DFT results

At the PBE0-D3(BJ) level, the gas-phase reaction GaH2(OtBu) → GaH2 + OtBu (remark: not checked against measurements) shows a BDE_298 of 378.8 kJ mol⁻¹ and a reaction entropy at 298 K and 1 bar of 168 J/(mol K).
According to ωB97M-V//PBE0-D3(BJ), the gas-phase reaction Sb(NEt2)3 → Sb(NEt2)2 + NEt2 (remark: not checked against measurements) has a BDE_298 of 227.1 kJ mol⁻¹, a reaction free energy at 298 K and 1 bar of 162 kJ mol⁻¹, a reaction free energy at 500 K and 1 bar of 118 kJ mol⁻¹ and a reaction free energy at 700 K and 1 bar of 74 kJ mol⁻¹.
At the r2SCAN-D4//PBE0-D3(BJ) level, the gas-phase reaction Ti(tBu)(NMe2)3 → Ti(NMe2)3 + tBu shows a BDE_298 of 210.3 kJ mol⁻¹.
According to ωB97M(2)//PBE0-D3(BJ), the gas-phase reaction Hf(NMe2)3(OH) → Hf(NMe2)3 + OH (remark: not checked against measurements) has a BDE_298 of 556.0 kJ mol⁻¹.
At the PBE0-D3(BJ) level, the gas-phase reaction AlMe2Et → AlMe2 + Et (remark: not checked against measurements) shows a BDE_298 of 304.3 kJ mol⁻¹ and a reaction entropy at 298 K and 1 bar of 162 J/(mol K).
At the PBE0-D3(BJ) level, the gas-phase reaction Hf(NMe2)3(OMe) → Hf(NMe2)2(OMe) + NMe2 (remark: not checked against measurements) shows a BDE_298 of 369.7 kJ mol⁻¹ and a reaction entropy at 298 K and 1 bar of 198 J/(mol K).
According to r2SCAN-D4//PBE0-D3(BJ), the gas-phase reaction SiF3(NC4H8) → SiF3 + NC4H8 (NC4H8: pyrrolidino) (remark: not checked against measurements) has a BDE_298 of 399.4 kJ mol⁻¹.
At the ωB97M-V//PBE0-D3(BJ) level, the gas-phase reaction Si(GeH3)(OMe)3 → Si(OMe)3 + GeH3 shows a BDE_298 of 323.3 kJ mol⁻¹, a reaction free energy at 298 K and 1 bar of 276 kJ mol⁻¹, a reaction free energy at 500 K and 1 bar of 242 kJ mol⁻¹ and a reaction free energy at 700 K and 1 bar of 209 kJ mol⁻¹.
At the ωB97M(2)//PBE0-D3(BJ) level, the gas-phase reaction RuF2 → RuF + F (remark: not checked against measurements; spin-orbit coupling is treated only roughly) shows a BDE_298 of 516.7 kJ mol⁻¹.
At the CCSD(T)//PBE0-D3(BJ) level, the gas-phase reaction Rh(acac)(cod) → Rh(cod) + acac (acac: acetylacetonato, cod: 1,5-cyclooctadiene) (remark: not checked against measurements) shows a BDE_298 of 435.0 kJ mol⁻¹.
According to ωB97M-V//PBE0-D3(BJ), the gas-phase reaction PH2(NEt2) → PH2 + NEt2 (remark: not checked against measurements) has a BDE_298 of 274.1 kJ mol⁻¹, a reaction free energy at 298 K and 1 bar of 223 kJ mol⁻¹, a reaction free energy at 500 K and 1 bar of 188 kJ mol⁻¹ and a reaction free energy at 700 K and 1 bar of 153 kJ mol⁻¹.
At the ωB97M(2)//PBE0-D3(BJ) level, the gas-phase reaction BMe2(acac) → BMe2 + acac (acac: acetylacetonato) (remark: not checked against measurements) shows a BDE_298 of 555.9 kJ mol⁻¹.